Calculated properties

| Formula | Symmetry | Case | observed | Theory | Remark | Result |
|---|---|---|---|---|---|---|
| Al2Ga2As3Sb | R3m | - | - | MS2 | - | hole mass (harmonic mean over directions) 0.219 m_e |
| YAB (Al3YB4O12) | - | - | refractive index 1.7553 (at 1064 nm, in the basal plane) | HSE06+BSE | - | binding energy of the lowest direct exciton 1.370 eV; energy of the lowest bright exciton 6.410 eV; refractive index at 589 nm with excitons 1.819 |
| TiVN2 | R-3m | -0.75% biaxial strain in the (0001) plane | - | r2SCAN | - | lattice constant a 2.935 Å; lattice constant c 28.95 Å; density 5.849 g/cm³; mean distance to the nearest neighbour 2.070 Å; shortest distance from N to its first shell of neighbours 2.051 Å; longest distance from N to its first shell of neighbours 2.113 Å |
| HfTi2PdNi3Sb4 | Pm | - | - | MS-B86bl | - | density of states within about 0.4 eV of the Fermi level 0.452 states/eV per atom |
| Au8TaZr | P4/m | - | - | MACE-MPA-0 (machine-learned potential) | without LO-TO splitting | highest zone-center phonon frequency 156 cm-1 |
| AlNiPtRu | F-43m | - | - | rVV10 | - | mean Fermi velocity 1.481 10⁵ m/s |
| BiSF | P4/nmm | - | - | PBEsol | - | volume 17.6 Å³/atom |
| PtZrS3Se | Pm | - | - | PBE0 | - | theoretical smallest direct gap 2.303 eV; median energy of the optical transitions 5.195 eV |